| Formula | Symmetry | Case | Theory | Remark | Result | experiment |
|---|---|---|---|---|---|---|
| cubic InB$_3$P$_4$ | #215 | - | SCAN | doubtful: the gap is so narrow that the bands may be inverted | direction-averaged hole mass m$_h$ (harmonic mean) 0.272 m₀ | - |
| hexagonal cadmium sulfide | #186 | - | revPBE | - | direction-averaged hole mass m$_h$ (harmonic mean) 0.336 m₀ | CdS (wurtzite, zincblende): hole mass 0.8 m_e (300 K) |
| rhombohedral Ti$_2$Ni$_2$AlSb | #160 | +1.6% biaxial strain in the (0001) plane, other dimensions held | DFT (PBEsol) | doubtful | direction-averaged hole mass m$_h$ (harmonic mean) 0.898 m₀ | - |
| In4Al3P3As4 | R3m | +1% biaxial strain in the (0001) plane | DFT (PBE) | doubtful: the gap is so narrow that the bands may be inverted | direction-averaged hole mass m$_h$ (harmonic mean) 0.096 m₀ | - |
| tetragonal K$_2$TaNbO$_6$ | #123 | +3% shear strain between [110] and [001] | DFT (PBE) | doubtful | direction-averaged hole mass m$_h$ (harmonic mean) 1.455 m₀ | - |
| hexagonal CaFCl | #194 | +1.5% uniaxial strain along [1-100], other dimensions held | PBE+D3 | - | direction-averaged hole mass m$_h$ (harmonic mean) 1.422 m₀ | - |
| rhombohedral zinc selenide | #160 | +1% biaxial strain in the (0001) plane | PBE+D4 | - | direction-averaged hole mass m$_h$ (harmonic mean) 0.245 m₀ | unstrained ZnSe (F-43m): hole mass 0.6 m_e (density-of-states) |
| monoclinic Se$_3$Cl$_2$ | #14 | +1.2% uniaxial strain along [100] | PBEsol+D3(BJ) | doubtful | direction-averaged hole mass m$_h$ (harmonic mean) 1.583 m₀ | - |
| monoclinic Ga$_2$AlN$_3$ | #9 | -1% biaxial strain in the (001) plane | DFT (PBE) | - | direction-averaged hole mass m$_h$ (harmonic mean) 0.480 m₀; E(ε) − E(0) 3.177 meV atom⁻¹; average in-plane normal stress (+ tensile, − compressive) -4.478 GPa | - |
| Hf3ZrO8 | P-4m2 | - | DFT-LDA | doubtful | direction-averaged hole mass m$_h$ (harmonic mean) 1.190 m₀ | - |
| trigonal GeBi$_3$InSe$_7$ | #156 | - | r²SCAN+rVV10 | - | direction-averaged hole mass m$_h$ (harmonic mean) 0.480 m₀ | - |
| monoclinic ZrSi$_3$O$_8$ | #12 | - | DFT (PBE) | - | direction-averaged hole mass m$_h$ (harmonic mean) 1.621 m₀ | - |
| CuPt-ordered In$_{0.5}$Ga$_{0.5}$P | #160 | on the lattice of InAlP2 | r2SCAN meta-GGA | - | direction-averaged hole mass m$_h$ (harmonic mean) 0.205 m₀ | - |
| γ-magnesium orthogermanate | - | - | GLLB-SC | doubtful: the pseudopotential, basis or grid may have caused an error | direction-averaged hole mass m$_h$ (harmonic mean) 2.334 m₀ | - |
| orthorhombic Sr$_2$YTaF$_{12}$ | #21 | - | DFT-LDA | doubtful | direction-averaged hole mass m$_h$ (harmonic mean) 4.707 m₀ | - |
| orthorhombic silicon diselenide | #72 | -2.4% uniaxial strain along [001] | PBE+D3 | - | direction-averaged hole mass m$_h$ (harmonic mean) 1.427 m₀; E(ε) − E(0) 4.431 meV atom⁻¹; uniaxial stress σ (positive in tension) -2.036 GPa | - |
| tetragonal Pb$_2$F$_2$ClBr | #99 | +1.5% uniaxial strain along [100] | r2SCAN meta-GGA | doubtful | direction-averaged hole mass m$_h$ (harmonic mean) 1.315 m₀ | - |
| monoclinic ScGa$_2$AlO$_6$ | #8 | - | DFT (PBE) | - | direction-averaged hole mass m$_h$ (harmonic mean) 2.625 m₀ | - |
| tetragonal SrPbZr$_2$O$_6$ | #123 | - | optB88-vdW | doubtful | direction-averaged hole mass m$_h$ (harmonic mean) 1.579 m₀ | - |
| tetragonal CaSrZrSnO$_6$ | #123 | - | DFT (PBEsol) | - | direction-averaged hole mass m$_h$ (harmonic mean) 1.415 m₀ | - |
| K2La2Hf3O10 | I4/mmm | - | DFT (PBE) | doubtful | direction-averaged hole mass m$_h$ (harmonic mean) 2.257 m₀ | - |
| InSe | - | sheet, -0.75% biaxial strain in its plane | DFT-LDA | - | direction-averaged hole mass m$_h$ (harmonic mean) 3.906 m₀ | - |
| alpha-silicon nitride | #159 | +2.4% biaxial strain in the (11-20) plane | DFT (PBE) | doubtful | direction-averaged hole mass m$_h$ (harmonic mean) 1.473 m₀; E(ε) − E(0) 16.78 meV atom⁻¹ | - |
| Na2HfMoO6 | R3 | - | DFT (PBEsol) | doubtful | direction-averaged hole mass m$_h$ (harmonic mean) 4.180 m₀ | - |